Calculated properties

r²SCAN molecular dynamics run on GaN (P63mc), recoiling N atom, wurtzite structure, bonded to 4 Ga, 192-atom cell at 0 K, kicked along [0.11 0.08 -0.19 -1], 10° from pointing at a bonded neighbour, on a line that passes 0.3 Å from the Ga atom 1.9 Å ahead finished: peak kinetic energy of the most energetic secondary recoil for a primary recoil of 11.9 eV = 3.9 eV, peak kinetic energy of the most energetic secondary recoil for a primary recoil of 14.3 eV = 4.9 eV, peak kinetic energy of the most energetic secondary recoil for a primary recoil of 17.2 eV = 6.0 eV, peak kinetic energy of the most energetic secondary recoil for a primary recoil of 20.6 eV = 7.4 eV, peak kinetic energy of the most energetic secondary recoil for a primary recoil of 24.8 eV = 9.1 eV, peak kinetic energy of the most energetic secondary recoil for a primary recoil of 29.7 eV = 11.2 eV
r²SCAN molecular dynamics run on HfO₂, recoiling O atom, monoclinic P2_1/c baddeleyite structure with a < b < c and β = 99°, CN = 3 (Hf), 192-atom cell, 0 K, knock-on direction [0.56 1 0.7], 55° off aiming at a bonded neighbour, line of flight 0.8 Å from the O atom 2.7 Å in front finished: peak kinetic energy of the most energetic secondary recoil for a primary recoil of 32.6 eV = 4.8 eV, peak kinetic energy of the most energetic secondary recoil for a primary recoil of 35.7 eV = 5.3 eV
r²SCAN molecular dynamics run on WS₂, recoiling S atom, 2H polytype, bonded to 3 W, 150-atom supercell at 0 K, r2SCAN+rVV10 lattice, recoil along [0.7 0.3 -1 0.48], 31° off a bond direction, passing 0.8 Å from the S atom 4.4 Å ahead finished: peak kinetic energy of the most energetic secondary recoil for a primary recoil of 29.7 eV = 6.3 eV, peak kinetic energy of the most energetic secondary recoil for a primary recoil of 35.7 eV = 6.6 eV, peak kinetic energy of the most energetic secondary recoil for a primary recoil of 42.8 eV = 7.7 eV, peak kinetic energy of the most energetic secondary recoil for a primary recoil of 51.4 eV = 7.8 eV, peak kinetic energy of the most energetic secondary recoil for a primary recoil of 56.3 eV = 7.7 eV, peak kinetic energy of the most energetic secondary recoil for a primary recoil of 61.6 eV = 12.5 eV
r²SCAN molecular dynamics run on SiC (P6₃mc, #186), recoiling C atom, 4H structure, 0 K, supercell of 192 atoms, struck atom 4-fold coordinated by Si on one of the symmetry-distinct sites, initial velocity ≈3° from [0001̄] and 3° from the line to a bonded atom, aimed 0.1 Å wide of the Si atom 1.9 Å down the path finished: peak kinetic energy of the most energetic secondary recoil for a primary recoil of 11.9 eV = 5.7 eV, peak kinetic energy of the most energetic secondary recoil for a primary recoil of 14.3 eV = 7.1 eV, peak kinetic energy of the most energetic secondary recoil for a primary recoil of 17.2 eV = 9.0 eV, peak kinetic energy of the most energetic secondary recoil for a primary recoil of 20.6 eV = 11.1 eV, peak kinetic energy of the most energetic secondary recoil for a primary recoil of 24.8 eV = 13.9 eV, peak kinetic energy of the most energetic secondary recoil for a primary recoil of 29.7 eV = 17.4 eV
r²SCAN molecular dynamics run on AlSb (F4̄3m, #216), recoiling Sb atom, PKA coordinated by 4 Al, 144-atom supercell, 0 K, recoil direction [-0.2 -1 -0.57], 29° from the direction to a bonded neighbor, impact parameter 1.3 Å with the Al atom 2.3 Å ahead finished: peak kinetic energy of the most energetic secondary recoil for a primary recoil of 6.91 eV = 1.6 eV, peak kinetic energy of the most energetic secondary recoil for a primary recoil of 8.29 eV = 2.0 eV, peak kinetic energy of the most energetic secondary recoil for a primary recoil of 9.95 eV = 2.4 eV, peak kinetic energy of the most energetic secondary recoil for a primary recoil of 11.9 eV = 2.9 eV, peak kinetic energy of the most energetic secondary recoil for a primary recoil of 14.3 eV = 3.4 eV, peak kinetic energy of the most energetic secondary recoil for a primary recoil of 15.7 eV = 3.8 eV
r²SCAN molecular dynamics run on AlF₃, recoiling Al atom, α-AlF₃ structure, bonded to 6 F, 176-atom supercell at 0 K, recoil about 3° from [0001] and 52° from the nearest bond direction, passing 1.4 Å from the F atom 1.1 Å ahead finished: peak kinetic energy of the most energetic secondary recoil for a primary recoil of 8.29 eV = 0.6 eV, peak kinetic energy of the most energetic secondary recoil for a primary recoil of 9.09 eV = 0.6 eV, peak kinetic energy of the most energetic secondary recoil for a primary recoil of 9.95 eV = 0.6 eV, peak kinetic energy of the most energetic secondary recoil for a primary recoil of 11.9 eV = 0.7 eV
r²SCAN molecular dynamics run on MoS₂, recoiling Mo atom, 2H polytype, bonded to 6 S, 150-atom supercell at 0 K, r2SCAN+rVV10 lattice, recoil along [-1 0.73 0.27 -0.02], 55° off a bond direction, passing 0.8 Å from the Mo atom 3.1 Å ahead finished: peak kinetic energy of the most energetic secondary recoil for a primary recoil of 29.7 eV = 8.6 eV, peak kinetic energy of the most energetic secondary recoil for a primary recoil of 35.7 eV = 10.6 eV, peak kinetic energy of the most energetic secondary recoil for a primary recoil of 39.1 eV = 11.6 eV, peak kinetic energy of the most energetic secondary recoil for a primary recoil of 42.8 eV = 12.6 eV
r²SCAN molecular dynamics run on BN, recoiling B atom, hexagonal BN structure, atom with 3 N neighbours, 192 atoms at 0 K, lattice from r2SCAN+rVV10, recoil direction [-1 0.31 0.69 0.57] (47° from a bond), passing 0.8 Å from the N atom 4.0 Å along the path finished: peak kinetic energy of the most energetic secondary recoil for a primary recoil of 11.9 eV = 1.4 eV, peak kinetic energy of the most energetic secondary recoil for a primary recoil of 14.3 eV = 1.6 eV, peak kinetic energy of the most energetic secondary recoil for a primary recoil of 17.2 eV = 1.7 eV, peak kinetic energy of the most energetic secondary recoil for a primary recoil of 20.6 eV = 2.6 eV, peak kinetic energy of the most energetic secondary recoil for a primary recoil of 22.6 eV = 1.7 eV, peak kinetic energy of the most energetic secondary recoil for a primary recoil of 24.8 eV = 1.7 eV
r²SCAN molecular dynamics run on SiO2, recoiling Si atom, α-quartz structure, bonded to 4 O, 180-atom cell at 0 K, kicked along [-0.41 0.18 0.24 -1], 51° from pointing at a bonded neighbour, on a line that passes 1.2 Å from the O atom 1.1 Å ahead finished: peak kinetic energy of the most energetic secondary recoil for a primary recoil of 11.9 eV = 1.6 eV, peak kinetic energy of the most energetic secondary recoil for a primary recoil of 14.3 eV = 1.7 eV, peak kinetic energy of the most energetic secondary recoil for a primary recoil of 17.2 eV = 1.9 eV, peak kinetic energy of the most energetic secondary recoil for a primary recoil of 20.6 eV = 2.1 eV, peak kinetic energy of the most energetic secondary recoil for a primary recoil of 24.8 eV = 2.4 eV, peak kinetic energy of the most energetic secondary recoil for a primary recoil of 29.7 eV = 2.5 eV
r²SCAN molecular dynamics run on Si₂N₂O, recoiling N atom, sinoite-type, c < b < a setting, 3-coordinated by Si, 200-atom cell, T = 0 K, PKA aimed ~3° off a bond axis, towards the bonded neighbour, 3° from the closest bond direction, 167° from c, passing 0.1 Å from the Si atom 1.7 Å ahead finished: peak kinetic energy of the most energetic secondary recoil for a primary recoil of 35.7 eV = 22.8 eV, peak kinetic energy of the most energetic secondary recoil for a primary recoil of 42.8 eV = 28.2 eV, peak kinetic energy of the most energetic secondary recoil for a primary recoil of 51.4 eV = 34.9 eV, peak kinetic energy of the most energetic secondary recoil for a primary recoil of 61.6 eV = 42.8 eV, peak kinetic energy of the most energetic secondary recoil for a primary recoil of 67.5 eV = 47.5 eV, peak kinetic energy of the most energetic secondary recoil for a primary recoil of 74 eV = 52.7 eV
r²SCAN molecular dynamics run on AlAs (F4̄3m, #216), recoiling As atom, T = 0 K, N = 144 atoms, CN = 4 (Al), PKA direction [-0.08 -1 -0.75], 33° off the PKA→Al bond vector, impact parameter b = 0.6 Å to As 4.0 Å ahead finished: peak kinetic energy of the most energetic secondary recoil for a primary recoil of 20.6 eV = 4.6 eV, peak kinetic energy of the most energetic secondary recoil for a primary recoil of 24.8 eV = 5.3 eV, peak kinetic energy of the most energetic secondary recoil for a primary recoil of 29.7 eV = 7.1 eV, peak kinetic energy of the most energetic secondary recoil for a primary recoil of 35.7 eV = 9.8 eV, peak kinetic energy of the most energetic secondary recoil for a primary recoil of 42.8 eV = 13.1 eV, peak kinetic energy of the most energetic secondary recoil for a primary recoil of 46.9 eV = 15.1 eV
r²SCAN molecular dynamics run on InP (F4̄3m, #216), recoiling P atom, PKA coordinated by 4 In, 144-atom supercell, 0 K, recoil direction [0.17 -1 0.01], 48° from the direction to a bonded neighbor, impact parameter 1.7 Å with the In atom 4.6 Å ahead finished: peak kinetic energy of the most energetic secondary recoil for a primary recoil of 6.91 eV = 0.8 eV, peak kinetic energy of the most energetic secondary recoil for a primary recoil of 8.29 eV = 0.9 eV, peak kinetic energy of the most energetic secondary recoil for a primary recoil of 9.95 eV = 0.8 eV, peak kinetic energy of the most energetic secondary recoil for a primary recoil of 11.9 eV = 1.0 eV, peak kinetic energy of the most energetic secondary recoil for a primary recoil of 14.3 eV = 1.7 eV, peak kinetic energy of the most energetic secondary recoil for a primary recoil of 15.7 eV = 1.7 eV